First-principles data

Formula & Space group & Functional & V/N [A^3/atom] \\
\hline
HgSn4S5 & R-3m & SCAN+rVV10 & 23.5 \\